{"formula": "Li3Sc3SnGe2", "sg": "P-62m", "xc": "DFT-r2SCAN", "energy of formation [eV per atom]": -0.72}
{"formula": "Ba2Si2Te5", "sg": "Pna21", "xc": "r2SCAN+rVV10", "mean Bader basin volume (Ba) [Å³]": 28.4, "mean Bader basin volume (Si) [Å³]": 16.8, "mean Bader basin volume (Te) [Å³]": 42.6}
{"formula": "Y4Co2Ga5", "sg": "P2/m", "xc": "DFT-r2SCAN", "elastic constant (C11) [GPa]": 126, "elastic constant (C12) [GPa]": 62.5, "elastic constant (C13) [GPa]": 47.3, "elastic constant (C22) [GPa]": 78.7, "elastic constant (C23) [GPa]": 66.4, "elastic constant (C33) [GPa]": 125}
{"formula": "C6H15BaO13P3", "sg": "P-1", "xc": "r2SCAN+rVV10", "elastic constant (C44) [GPa]": 12.0, "elastic constant (C55) [GPa]": 10.6, "elastic constant (C66) [GPa]": 13.5, "elastic constant (C14) [GPa]": 0.1, "elastic constant (C15) [GPa]": -2.4, "elastic constant (C16) [GPa]": 0.2}
{"formula": "BaAg2SnSeS3", "sg": "P1", "xc": "r2SCAN+rVV10", "distance to the next valence band [eV]": 1.74}
{"formula": "LuNi2 Laves phase", "xc": "DFT-r2SCAN", "plasma frequency [eV]": 3.33, "rms Fermi velocity [×10⁵ m/s]": 3.26, "resistivity times mean free path [×10⁻¹⁶ Ω m²]": 15.5}
{"formula": "NaTmMgCl6", "sg": "P-31c", "xc": "r2SCAN+rVV10", "field gradient Vzz (Na) [×10²¹ V/m²]": -0.038, "field gradient's asymmetry (Na)": 0.00, "quadrupole coupling size (Na) [MHz]": 0.094, "highest NQR line (Na) [MHz]": 0.047, "field gradient Vzz (Mg) [×10²¹ V/m²]": 0.00, "field gradient Vzz (Cl) [×10²¹ V/m²]": -5.45}
{"formula": "Ba3AmRu2O9", "sg": "P63/mmc", "xc": "DFT-r2SCAN", "computed band gap with spin-orbit coupling [eV]": 0.00}
{"formula": "Sc7V9O24", "sg": "P1", "xc": "r2SCAN+U", "shear modulus [GPa]": 84.5, "Young's modulus [GPa]": 222, "Poisson ratio": 0.31, "density [g/cm³]": 4.35, "hydrostatic bulk modulus [GPa]": 196, "universal anisotropy index": 0.07}
{"formula": "La2Cu5Si3", "sg": "Ibam", "xc": "DFT-r2SCAN", "field gradient Vzz (La) [×10²¹ V/m²]": 5.09, "field gradient's asymmetry (La)": 0.24, "quadrupole coupling size (La) [MHz]": 25.4, "highest NQR line (La) [MHz]": 5.40}
{"formula": "SrPdAgAs2", "sg": "P4/nmm", "xc": "DFT-r2SCAN", "mean Bader basin volume (Sr) [Å³]": 18.8, "mean Bader basin volume (Pd) [Å³]": 19.9, "mean Bader basin volume (Ag) [Å³]": 20.8, "mean Bader basin volume (As) [Å³]": 22.9}
{"formula": "MnRuPtAl", "sg": "F-43m", "xc": "DFT-r2SCAN", "elastic constant (C11) [GPa]": 314, "elastic constant (C12) [GPa]": 152, "elastic constant (C44) [GPa]": 130}
{"formula": "PrPd2Al", "sg": "Pnma", "xc": "DFT-r2SCAN", "nearest neighbours (Pd–Al) [Å]": 2.57, "nearest neighbours (Pr–Pd) [Å]": 3.05}
{"formula": "AgTe3I", "sg": "Pmna", "xc": "r2SCAN+rVV10", "computed least direct gap [eV]": 1.09, "computed band gap with spin-orbit coupling [eV]": 1.05}
{"formula": "HfTaCAs", "sg": "P-6m2", "xc": "DFT-r2SCAN", "interband ε2 (0.5 eV)": 54, "interband ε2 (0.75 eV)": 42, "interband ε2 (1 eV)": 41, "interband ε2 (1.25 eV)": 36, "interband ε2 (1.5 eV)": 30, "interband ε2 (2 eV)": 20}
{"formula": "C19H12INO", "sg": "P21", "xc": "r2SCAN+SOC", "valence spin splitting [meV]": 17, "valence spin splitting coefficient α [eV Å]": 0.09, "conduction spin splitting [meV]": 1}
{"formula": "C18H14HgN4S2", "sg": "P-1", "xc": "r2SCAN+rVV10", "energy of formation [eV per atom]": 0.05}
{"formula": "La3Sn", "sg": "Pm-3m", "case": "119Sn Mössbauer spectrum", "xc": "DFT-r2SCAN", "isomer shift against CaSnO3 or SnO2 (Sn) [mm/s]": 1.77, "quadrupole splitting (Sn) [mm/s]": 0.00}
{"formula": "CsMnCmSe3", "sg": "Cmcm", "xc": "r2SCAN+rVV10", "volume [Å³ per atom]": 31.1}
{"formula": "Y5BS4", "sg": "I4/m", "xc": "DFT-r2SCAN", "electrons per atom (filled shells, Y 4d)": 2.0, "electrons per atom (filled shells, B 2p)": 2.7, "band centre from the Fermi level (filled shells, B 2p) [eV]": -1.44, "electrons per atom (filled shells, S 3p)": 4.7, "band centre from the Fermi level (filled shells, S 3p) [eV]": -5.19}
{"formula": "Li3CuH4", "sg": "Pmn21", "xc": "DFT-r2SCAN", "energy above hull [meV/atom]": 3, "cohesive energy [eV/atom]": 2.59, "density [g/cm³]": 2.03}
{"formula": "YNiIn2", "sg": "Cmcm", "xc": "DFT-r2SCAN", "colour CIELAB (L*)": 77, "colour CIELAB (a*)": 0.00, "colour CIELAB (b*)": 6, "colour CIELAB (C*)": 6}
{"formula": "C10H9ClN2O", "sg": "P-1", "xc": "r2SCAN+rVV10 shifted to the HSE06 gap", "refractive index at 589 nm (at 20° from b)": 1.54, "refractive index at 589 nm (at 24° from a)": 1.97, "refractive index at 589 nm (at 31° from c)": 2.10}
{"formula": "Sc5P4O", "sg": "I4", "xc": "DFT-r2SCAN", "colour CIELAB (L*)": 67, "colour CIELAB (a*)": 0.00, "colour CIELAB (b*)": -1, "colour CIELAB (C*)": 1}
{"formula": "Mn3In2Br8", "sg": "C2/m", "xc": "r2SCAN+U+rVV10", "volume [Å³ per atom]": 31.3}
{"formula": "Ni2V3W(PO4)6", "sg": "P1", "xc": "r2SCAN+U", "energy above hull [meV/atom]": 36, "density [g/cm³]": 3.90}
{"formula": "Rb2ScSi4O10F", "sg": "I4/m", "xc": "r2SCAN shifted to the HSE06 gap", "refractive index at long wavelengths": 1.56, "electronic permittivity": 2.44, "refractive index at 589 nm": 1.57, "birefringence at long wavelengths": 0.022, "birefringence at 589 nm": 0.025, "Abbe number": 70}
{"formula": "RbSrNpBr6", "sg": "P-31c", "xc": "r2SCAN+rVV10", "volume [Å³ per atom]": 40.0}
{"formula": "BaPtSb", "sg": "I41md", "xc": "r2SCAN+rVV10", "permittivity at 633 nm (ε1)": -3.1, "permittivity at 633 nm (ε2)": 8.3}
{"formula": "Ti6GaSn", "sg": "Pm-3", "xc": "DFT-r2SCAN", "mean Bader basin volume (Ti) [Å³]": 14.5, "mean Bader basin volume (Ga) [Å³]": 24.1, "mean Bader basin volume (Sn) [Å³]": 28.4}
{"formula": "Pt4AgBi", "sg": "F-43m", "xc": "DFT-r2SCAN", "mean Bader basin volume (Pt) [Å³]": 18.1, "mean Bader basin volume (Ag) [Å³]": 17.0, "mean Bader basin volume (Bi) [Å³]": 19.6}
{"formula": "Li2NbO3", "sg": "C2/m", "xc": "DFT-HSE06", "computed band gap [eV]": 1.64}